Simulation summary

compound	system	method	remark	defect transition level above the valence band of Si0.5Ge0.5 for charge 0 → -1, without lattice relaxation after the transition [eV]	relaxation energy after the vertical transition from charge 0 to -1 [eV]	defect transition level above the valence band of Si0.5Ge0.5 for charge -1 → 0, without lattice relaxation after the transition [eV]	relaxation energy after the vertical transition from charge -1 to 0 [eV]	1D configuration coordinate offset ΔQ, charge states 0/-1 [amu^½ Å]
a Si vacancy near the interface of pseudomorphic Si0.5Ge0.5 on Si(001)	3.5 Å into the Si0.5Ge0.5 from interface 1, at a site bonded to 2 Ge + 2 Si	HSE	one site in one model; this method missed its lab check	0.52	0.15	0.21	0.15	2.9